Within r2SCAN+rVV10, B3ON2F [Pmmn] is found to have a formation energy of -1.95 eV per atom.